## inverse perovskite barium lithium fluoride, [110], [001] shear strain component = +3%
MACE-MPA-0+D3(BJ) (machine-learned potential) results
energy relative to the unstrained cell: 1.807 meV/atom
shear stress: 1.499 GPa

## WMoSe4 (space group C2/m), uniaxial strain ε = -3% along [010]
GFN1-xTB (tight binding) results
energy relative to the unstrained cell: 8.855 meV/atom
uniaxial stress, positive in tension: -5.109 GPa